DFT results

WMoTe2Se2 (P3m1), at 300 K
functional: r2SCAN+rVV10
lattice thermal conductivity (a): 33 W/(m K)
lattice thermal conductivity (b): 33 W/(m K)
lattice thermal conductivity (c): 1.6 W/(m K)

ordered SrSe0.5S0.5 (R-3m), temperature: 300 K
functional: r2SCAN+rVV10
lattice thermal conductivity: 8.4 W/(m K)
isotopically pure lattice thermal conductivity: 8.5 W/(m K)
lattice thermal conductivity in 100 nm grains: 5.6 W/(m K)
lattice thermal diffusivity: 6.1 mm²/s
isochoric heat capacity: 1.38 MJ/(m³ K)
heat capacity weighted anharmonic linewidth percent of frequency: 0.92

Ba6AsP3 (R3), at 600 K
functional: r2SCAN+rVV10
lattice thermal conductivity: 0.64 W/(m K)
isotopically pure lattice thermal conductivity: 0.64 W/(m K)
lattice thermal conductivity in 100 nm grains: 0.54 W/(m K)
lattice thermal diffusivity: 0.64 mm²/s
isochoric heat capacity: 0.99 MJ/(m³ K)
heat capacity weighted anharmonic linewidth percent of frequency: 6.6

α-NaFeO2 (R-3m), at 300 K
functional: r2SCAN+U
lattice thermal conductivity (a): 14 W/(m K)
lattice thermal conductivity (b): 14 W/(m K)
lattice thermal conductivity (c): 7.4 W/(m K)

Ca5MnS6 (C2/m), temperature: 300 K
functional: r²SCAN
lattice thermal conductivity (a): 3.7 W/(m K)
lattice thermal conductivity (b): 3.4 W/(m K)
lattice thermal conductivity (c): 3.7 W/(m K)

Na4ScSbO6 (C2), at 600 K
functional: r²SCAN
lattice thermal conductivity: 2.5 W/(m K)
isotopically pure lattice thermal conductivity: 2.5 W/(m K)
lattice thermal conductivity in 100 nm grains: 2.1 W/(m K)
lattice thermal diffusivity: 0.77 mm²/s
isochoric heat capacity: 3.29 MJ/(m³ K)
heat capacity weighted anharmonic linewidth percent of frequency: 4.8

YSc5N6 (C2/m), temperature: 300 K
functional: r²SCAN
lattice thermal conductivity: 14 W/(m K)
isotopically pure lattice thermal conductivity: 14 W/(m K)
lattice thermal conductivity in 100 nm grains: 8.5 W/(m K)
lattice thermal diffusivity: 5.4 mm²/s
isochoric heat capacity: 2.68 MJ/(m³ K)
heat capacity weighted anharmonic linewidth percent of frequency: 1.7

La2CoInO6 (P2_1/c), temperature: 600 K
functional: r2SCAN+U
lattice thermal conductivity (a): 2.4 W/(m K)
lattice thermal conductivity (b): 2.1 W/(m K)
lattice thermal conductivity (c): 2.5 W/(m K)

SrGeRuO5 (C2/c), temperature: 600 K
functional: r²SCAN
lattice thermal conductivity (a): 3.1 W/(m K)
lattice thermal conductivity (b): 2.5 W/(m K)
lattice thermal conductivity (c): 2.6 W/(m K)

orthorhombic DyFeO3, temperature: 600 K
functional: r2SCAN+U
lattice thermal conductivity: 2.9 W/(m K)
isotopically pure lattice thermal conductivity: 2.9 W/(m K)
lattice thermal conductivity in 100 nm grains: 2.3 W/(m K)
lattice thermal diffusivity: 0.83 mm²/s
isochoric heat capacity: 3.46 MJ/(m³ K)
heat capacity weighted anharmonic linewidth percent of frequency: 5.4

B13C2 (R-3m), temperature: 600 K
functional: r²SCAN
remark: metallic, and in good metals electrons carry most of the heat; by r2SCAN, their part is 16 W/(m K) at 300 K; the lattice part leaves out scattering by electrons, so may be too high
lattice thermal conductivity (a): 40 W/(m K)
lattice thermal conductivity (b): 40 W/(m K)
lattice thermal conductivity (c): 36 W/(m K)

denningite-type CuMnTe4O10, temperature: 300 K
functional: r2SCAN+U
lattice thermal conductivity: 1.6 W/(m K)
isotopically pure lattice thermal conductivity: 1.6 W/(m K)
lattice thermal conductivity in 100 nm grains: 1.3 W/(m K)
lattice thermal diffusivity: 0.74 mm²/s
isochoric heat capacity: 2.11 MJ/(m³ K)
heat capacity weighted anharmonic linewidth percent of frequency: 3.7

LiCrW2O8 (C2/c), temperature: 300 K
functional: r2SCAN+U
lattice thermal conductivity: 5.4 W/(m K)
isotopically pure lattice thermal conductivity: 5.5 W/(m K)
lattice thermal conductivity in 100 nm grains: 3.9 W/(m K)
lattice thermal diffusivity: 1.9 mm²/s
isochoric heat capacity: 2.80 MJ/(m³ K)
heat capacity weighted anharmonic linewidth percent of frequency: 2.2

Ba3Ir2O9 (R-3c), temperature: 300 K
functional: r²SCAN
lattice thermal conductivity: 2.0 W/(m K)
isotopically pure lattice thermal conductivity: 2.0 W/(m K)
lattice thermal conductivity in 100 nm grains: 1.6 W/(m K)
lattice thermal diffusivity: 0.88 mm²/s
isochoric heat capacity: 2.29 MJ/(m³ K)
heat capacity weighted anharmonic linewidth percent of frequency: 1.9

Ruddlesden-Popper Ba2ZrO4 (I4/mmm), at 300 K
functional: r²SCAN
lattice thermal conductivity: 3.7 W/(m K)
isotopically pure lattice thermal conductivity: 3.7 W/(m K)
lattice thermal conductivity in 100 nm grains: 2.8 W/(m K)
lattice thermal diffusivity: 1.7 mm²/s
isochoric heat capacity: 2.10 MJ/(m³ K)
heat capacity weighted anharmonic linewidth percent of frequency: 4.5

CsBa2Br5 (P2_1/c), temperature: 300 K
functional: r2SCAN+rVV10
lattice thermal conductivity: 0.47 W/(m K)
isotopically pure lattice thermal conductivity: 0.47 W/(m K)
lattice thermal conductivity in 100 nm grains: 0.42 W/(m K)
lattice thermal diffusivity: 0.42 mm²/s
isochoric heat capacity: 1.11 MJ/(m³ K)
heat capacity weighted anharmonic linewidth percent of frequency: 4.3